{"compound": "FeCo3Al2", "space_group": "P4/mmm", "system": "+0.5% uniaxial strain along [001]", "method": "MGGAC", "remark": "doubtful", "spin polarization P close to the Fermi level [%]": 32.38}
{"compound": "barium molybdenum fluoride (BaMoF₆)", "space_group": "R3̄, rhombohedral", "system": "applied [112̄0]–[0001] shear of +3.38%", "method": "GGA-PBEsol", "spin polarization P close to the Fermi level [%]": 100, "maximum local spin moment [μ_B]": 1.677, "elastic strain energy [meV/atom]": 2.038, "shear component of the stress tensor [GPa]": 0.861}
{"compound": "neptunium nickel germanide (NpNi₂Ge₂)", "space_group": "I4/mmm, tetragonal", "method": "GGA-PBEsol", "remark": "not the ground state", "spin polarization P close to the Fermi level [%]": 57.14}
{"compound": "intermetallic MoFeCo₄Al₂", "space_group": "R3̄m, rhombohedral", "method": "r²SCAN", "remark": "doubtful: two programs disagree under PBEsol", "spin polarization P close to the Fermi level [%]": 98.88}